First-principles data

Within DFT (r2SCAN), a Mo dopant on a Co site in L10 PtCo (P4/mmm) (1 in 16) is found to have a density of states N(E) averaged over approximately E$_F$ ± 0.4 eV of 0.784 states/eV per atom, a near-E$_F$ spin polarization of -59.39 %, a net spin magnetisation per cell of 35.43 μ_B and a max. atomic spin moment m$_s$ of 2.228 μ_B.